Within r²SCAN+rVV10, rhombohedral InBi3S6 (space group R3m) is found to have a first-neighbor distance r(In–S) of 2.56 Å and a first-neighbor distance r(Bi–S) of 2.71 Å.